DFT results

NaSbPo2 (C2/c) was studied in r2SCAN+rVV10, where its interband ε2 (0.5 eV) equals 11, its interband ε2 (0.75 eV) equals 9.9, its interband ε2 (1 eV) equals 9.9, its interband ε2 (1.25 eV) equals 13, its interband ε2 (1.5 eV) equals 17 and its interband ε2 (2 eV) equals 31.

Ca2Pt4CuAl3 (P-4m2) was studied in r2SCAN, where its interband ε2 (0.5 eV) equals 106, its interband ε2 (0.75 eV) equals 64, its interband ε2 (1 eV) equals 44, its interband ε2 (1.25 eV) equals 33, its interband ε2 (1.5 eV) equals 22 and its interband ε2 (2 eV) equals 16.

simple hexagonal Sn was studied in r2SCAN, where its interband ε2 (3 eV) equals 5.6 and its interband ε2 (5 eV) equals 5.1.

cubic Y₄O (#221) was studied in r2SCAN, where its interband ε2 (0.5 eV) equals 43, its interband ε2 (0.75 eV) equals 35, its interband ε2 (1 eV) equals 31, its interband ε2 (1.25 eV) equals 26, its interband ε2 (1.5 eV) equals 17 and its interband ε2 (2 eV) equals 14.

orthorhombic ScAuAl₂ (#63) was studied in r2SCAN, where its interband ε2 (3 eV) equals 15 and its interband ε2 (5 eV) equals 10.

cubic Ag₂Se (#225) was studied in r2SCAN, where its interband ε2 (0.5 eV) equals 7.8, its interband ε2 (0.75 eV) equals 6.8, its interband ε2 (1 eV) equals 7.1, its interband ε2 (1.25 eV) equals 9.7, its interband ε2 (1.5 eV) equals 12 and its interband ε2 (2 eV) equals 7.0.

CaRhAs (P-62m) was studied in r2SCAN, where its interband ε2 (3 eV) equals 6.5 and its interband ε2 (5 eV) equals 7.7.

tetragonal PrB₄ (#127) was studied in r2SCAN, where its interband ε2 (3 eV) equals 7.6 and its interband ε2 (5 eV) equals 9.2.

Within r2SCAN, monoclinic Pd₅Si (#8) is found to have an interband ε2 (0.5 eV) of 45, an interband ε2 (0.75 eV) of 43, an interband ε2 (1 eV) of 35, an interband ε2 (1.25 eV) of 29, an interband ε2 (1.5 eV) of 24 and an interband ε2 (2 eV) of 16.

Within r2SCAN, orthorhombic ordered Sr₀.₅Ca₀.₅RhIn₂ (#38) is found to have an interband ε2 (0.5 eV) of 43, an interband ε2 (0.75 eV) of 33, an interband ε2 (1 eV) of 27, an interband ε2 (1.25 eV) of 28, an interband ε2 (1.5 eV) of 19 and an interband ε2 (2 eV) of 10.

NbNi2Se3 (P21/m) was studied in r2SCAN+rVV10, where its interband ε2 (0.5 eV) equals 20, its interband ε2 (0.75 eV) equals 13, its interband ε2 (1 eV) equals 8.7, its interband ε2 (1.25 eV) equals 8.2, its interband ε2 (1.5 eV) equals 8.7 and its interband ε2 (2 eV) equals 12.

cubic CaNi₄Ag (#216) was studied in r2SCAN, where its interband ε2 (3 eV) equals 10 and its interband ε2 (5 eV) equals 5.1.

hexagonal CaGaAl (#187) was studied in r2SCAN, where its interband ε2 (3 eV) equals 11 and its interband ε2 (5 eV) equals 4.6.

orthorhombic Ba₂AlGe₃ (#25) was studied in r2SCAN, where its interband ε2 (3 eV) equals 10 and its interband ε2 (5 eV) equals 6.9.

Within r2SCAN, NbPdAu (Pnma) is found to have an interband ε2 (3 eV) of 15 and an interband ε2 (5 eV) of 11.

orthorhombic MnFeAlSi (#47) was studied in r2SCAN, where its interband ε2 (0.5 eV) equals 54, its interband ε2 (0.75 eV) equals 34, its interband ε2 (1 eV) equals 29, its interband ε2 (1.25 eV) equals 26, its interband ε2 (1.5 eV) equals 24 and its interband ε2 (2 eV) equals 21.

tetragonal Cu₃Ag (#129) was studied in r2SCAN, where its interband ε2 (0.5 eV) equals 38, its interband ε2 (0.75 eV) equals 8.3, its interband ε2 (1 eV) equals 3.0, its interband ε2 (1.25 eV) equals 1.4, its interband ε2 (1.5 eV) equals 0.87 and its interband ε2 (2 eV) equals 5.6.

monoclinic La₃Ir₂Si₄ (#12) was studied in r2SCAN, where its interband ε2 (3 eV) equals 13 and its interband ε2 (5 eV) equals 9.8.

monoclinic Y₅Se₂S₅ (#12) was studied in r2SCAN, where its interband ε2 (0.5 eV) equals 1.5, its interband ε2 (0.75 eV) equals 4.4, its interband ε2 (1 eV) equals 4.2, its interband ε2 (1.25 eV) equals 3.2, its interband ε2 (1.5 eV) equals 2.0 and its interband ε2 (2 eV) equals 0.87.

hexagonal Mg₂Ag₅Zn₂ (#187) was studied in r2SCAN, where its interband ε2 (3 eV) equals 7.4 and its interband ε2 (5 eV) equals 2.8.

Ti4IrIn (C2/m) was studied in r2SCAN, where its interband ε2 (3 eV) equals 15 and its interband ε2 (5 eV) equals 9.7.

Within r2SCAN, CaLaPd5Si2 (P4/mmm) is found to have an interband ε2 (3 eV) of 8.0 and an interband ε2 (5 eV) of 7.0.

tetragonal TiNb₃ (#123) was studied in r2SCAN, where its interband ε2 (3 eV) equals 18 and its interband ε2 (5 eV) equals 15.

Within r2SCAN+rVV10, monoclinic PdSn₄S₃ (#6) is found to have an interband ε2 (0.5 eV) of 12, an interband ε2 (0.75 eV) of 8.9, an interband ε2 (1 eV) of 11, an interband ε2 (1.25 eV) of 10, an interband ε2 (1.5 eV) of 17 and an interband ε2 (2 eV) of 18.

Within r2SCAN, cubic KB₆ (#221) is found to have an interband ε2 (0.5 eV) of 15, an interband ε2 (0.75 eV) of 12, an interband ε2 (1 eV) of 4.2, an interband ε2 (1.25 eV) of 2.1, an interband ε2 (1.5 eV) of 1.0 and an interband ε2 (2 eV) of 0.17.

Within r2SCAN, orthorhombic ZrRhPd (#65) is found to have an interband ε2 (0.5 eV) of 23, an interband ε2 (0.75 eV) of 18, an interband ε2 (1 eV) of 23, an interband ε2 (1.25 eV) of 32, an interband ε2 (1.5 eV) of 30 and an interband ε2 (2 eV) of 26.

Within r2SCAN+rVV10, orthorhombic Ba₃Pd₂Bi₃ (#63) is found to have an interband ε2 (0.5 eV) of 20, an interband ε2 (0.75 eV) of 14, an interband ε2 (1 eV) of 13, an interband ε2 (1.25 eV) of 15, an interband ε2 (1.5 eV) of 12 and an interband ε2 (2 eV) of 8.6.

Within r2SCAN, trigonal YCu₂AgP₂ (#164) is found to have an interband ε2 (3 eV) of 13 and an interband ε2 (5 eV) of 8.6.

Within r2SCAN, orthorhombic Ni₃IrZn₄ (#47) is found to have an interband ε2 (0.5 eV) of 43, an interband ε2 (0.75 eV) of 33, an interband ε2 (1 eV) of 33, an interband ε2 (1.25 eV) of 28, an interband ε2 (1.5 eV) of 27 and an interband ε2 (2 eV) of 19.

Within r2SCAN, tetragonal Sr₅Cu₂In (#140) is found to have an interband ε2 (3 eV) of 3.6 and an interband ε2 (5 eV) of 2.7.

Zr3GeC (Cmcm) was studied in r2SCAN, where its interband ε2 (0.5 eV) equals 34, its interband ε2 (0.75 eV) equals 19, its interband ε2 (1 eV) equals 18, its interband ε2 (1.25 eV) equals 19, its interband ε2 (1.5 eV) equals 17 and its interband ε2 (2 eV) equals 15.

hexagonal Zr₃Pd₃Zn₂ (#193) was studied in r2SCAN, where its interband ε2 (3 eV) equals 14 and its interband ε2 (5 eV) equals 9.5.